Simulation summary

When SnTiHf2S4Se4 in No. 12 is calculated with vdW-DF-C09 (remark: doubtful: it includes the strain energy of another functional's geometry), the alloy formation enthalpy from the P2/m parent compounds HfTiS2Se2 and HfSnS2Se2 is 20.80 meV per atom.